Simulation summary

Ag2ZnF5 (space group Cmcm), (110) surface, 8.0 Å film
functional: r²SCAN
surface energy per unit area: 0.27 J/m^2